evGW@r²SCAN gives Ag4Zn2Si2Se3S5 [P1] a theoretical minimum direct energy gap of 2.892 eV.
optB88-vdW gives Rb$_2$K$_2$Sr$_3$CaAs$_4$ [Fmm2] a theoretical minimum direct energy gap of 0.971 eV.
HSE06 gives Ca$_4$PbTe$_5$ [I4/mmm] (shear strain of +1.8% between the [100] and [001] directions) a theoretical minimum direct energy gap of 1.717 eV, an E$_{strained}$ − E$_{unstrained}$ of 0.592 meV per atom and a shear stress of 0.319 GPa.
LDA gives CdZn$_5$S$_4$Se$_2$ [P3m1] a theoretical minimum direct energy gap of 1.156 eV.
r²SCAN predicts that BaSbH [R3m] has a theoretical minimum direct energy gap of 1.321 eV.
evGW@r²SCAN predicts that 8H-ZnS [P6$_3$mc] (+1.6% biaxial strain parallel to (11$\bar{2}$0)) has a theoretical minimum direct energy gap of 3.792 eV. In experiments on unstrained ZnS (8H, P63mc), the band gap is 3.83 eV.
PBEsol predicts that MgCdZnO$_3$ [P3m1] (P = 5 GPa) has a theoretical minimum direct energy gap of 0.537 eV.
PBE0-1/3 predicts that IrBiS [P2$_1$3] has a theoretical minimum direct energy gap of 2.894 eV.